Simulation summary

* trigonal Ba3Hf2ZrO9 [P-3m1], neutral O vacancy defect (VO) (next to 1 Hf and 1 Zr), 45-site supercell, all Δμ = 0 relative to the elemental phases: HSE06 (remark: doubtful: it includes the strain energy of another functional's geometry) formation energy E_f 6.73 eV
* trigonal KCrOsO6 [P312], (11-20) slab, slab thickness = 7.6 Å: HSEsol (remark: not the ground state) maximum local spin moment 1.805 Bohr magnetons
* rhombohedral Al4C3 [R-3m], Re substituting for Al (4-fold site), 1 in 28: r2SCAN+D3(BJ) substitutional energy 4.22 eV
* TaPd3, (10-10)-oriented slab, ~14 Å thick ({10-10} of the parent hexagonal lattice): WC work function 4.77 eV
* Pd3S [Cmcm], Sb substituting for Pd (10-fold site), 4.17% Sb: HSE06 density of states within about 0.4 eV of the Fermi energy 0.339 states/eV per atom
* Ti2Co3Si [P63/mmc], (10-10) surface, 12.4 Å film: r2SCAN work function 4.21 eV
* MoNi4 [I4/m], (101) surface, 8.9 Å film: HISS+SOC (remark: doubtful: it includes the strain energy of another functional's geometry) γ_surf 2.96 J/m²
* rhombohedral Ca4Ag2Ga [R-3m]: HISS density of states within about 0.2 eV of the Fermi energy 0.447 states/eV per atom
* orthorhombic Zn3HgSe2Te2 [Amm2]: MACE-MPA-0 (machine-learned potential) bulk elastic modulus 45 GPa
* tetragonal YPt2Cu [I4/mmm]: r2SCAN mean atomic volume 16.9 Å³/atom
* orthorhombic BaSrFe2Rh2P4 [C222]: PBEsol+DMFT largest local d moment surviving at long times in the paramagnet 0.207 Bohr magnetons, largest instantaneous d-shell magnetic moment 1.744 Bohr magnetons, QP mass enhancement 1.213
* orthorhombic SrMg2Rh [Cmcm], (001) slab, slab thickness = 4.0 Å: LDA (remark: doubtful: it includes the strain energy of another functional's geometry) γ_surf 0.86 J/m²